crystal & symmetry & theory & calculated band-gap energy [eV] \\
\hline
Ta5Cu & P4/mmm & PBEsol & 0.00 \\
CuAg3Cd2Ge2S2Te6 & P1 & HSE06 & 0.71 \\